Task: estimate the r2SCAN+rVV10 result for C8H12N6NiO6 [#14].
Answer: electron mass (at 3° from [10−1]) 33 m_e

Q: What does DFT (r2SCAN) give for CsSnF5 [#123]?
A: The electron mass (in the ab plane) is 0.85 m_e and the electron mass (along c) is 0.58 m_e.

Q: What does DFT (r2SCAN) give for RbSe2IO8 [#12]?
A: The electron mass (along b) is 0.30 m_e, the electron mass (at 15° from the normal to the bc plane) is 2.0 m_e and the electron mass (at 15° from c) is 20 m_e.

Task: estimate the r2SCAN+rVV10 result for C14H10ClN3O3S [#2].
Answer: electron mass (along a) 2.5 m_e